r2SCAN ΔSCF on r2SCAN+rVV10 geometries run on clean a-Al2O3 slab, surface Al atom (bonded to 3 O, and to S of the adsorbate; level with the adsorbate-free surface's top heavy atom) beside reacted H2S (split into SH (on Al) and H (on O)), at a coverage of 0.90/nm² (remark: its lab check passed, but had no case like this; one small patch, and a learned potential made the glass; other products may be lower) finished: ΔEB(Al 2p3/2) relative to the substrate line = -0.43 eV, Al 2p3/2 CLS in the initial-state approximation, relative to the substrate peak = -0.57 eV, final-state contribution to the Al 2p3/2 core-level shift relative to the substrate peak = 0.14 eV